AbA-BcB-CbC-stacked 3-layer WS2, registry given bottom first, anions in caps
functional: r2SCAN+rVV10
remark: not checked against measurements
mean electrostatic potential at layer 2's atoms minus layer 1's (from the bottom): -47.2 mV
electron transfer upward from layer 1 to layer 2: 1.62 ×10¹² cm⁻²
mean electrostatic potential at layer 3's atoms minus layer 2's (from the bottom): -7.2 mV
electron transfer upward from layer 2 to layer 3: 0.05 ×10¹² cm⁻²

a 5-layer stack of WSe2 in AbA CaC AcA CaC AcA stacking, sites lettered from the bottom, anions in capitals
functional: optB86b-vdW
remark: not checked against measurements
mean electrostatic potential at layer 2's atoms minus layer 1's (from the bottom): 57.6 mV
mean electrostatic potential at layer 3's atoms minus layer 2's (from the bottom): 0.7 mV
mean electrostatic potential at layer 4's atoms minus layer 3's (from the bottom): -0.1 mV
mean electrostatic potential at layer 5's atoms minus layer 4's (from the bottom): -8.8 mV

5-layer stack of BN in Ab Bc Cb Bc Ca stacking, registry given bottom first, anions in caps
functional: LDA
remark: not checked against measurements
mean electrostatic potential at layer 2's atoms minus layer 1's (from the bottom): 161.2 mV
mean electrostatic potential at layer 3's atoms minus layer 2's (from the bottom): 4.4 mV
mean electrostatic potential at layer 4's atoms minus layer 3's (from the bottom): 2.8 mV
mean electrostatic potential at layer 5's atoms minus layer 4's (from the bottom): 128.8 mV

AbA/BcB/CaC/AbA/BcB/CaC/AbA-stacked 7-layer MoS2, registry given bottom first, anions in caps
functional: LDA
remark: not checked against measurements
mean electrostatic potential at layer 2's atoms minus layer 1's (from the bottom): -68.5 mV
mean electrostatic potential at layer 3's atoms minus layer 2's (from the bottom): -83.2 mV
mean electrostatic potential at layer 4's atoms minus layer 3's (from the bottom): -83.1 mV
mean electrostatic potential at layer 5's atoms minus layer 4's (from the bottom): -83.0 mV
mean electrostatic potential at layer 6's atoms minus layer 5's (from the bottom): -83.2 mV
mean electrostatic potential at layer 7's atoms minus layer 6's (from the bottom): -96.4 mV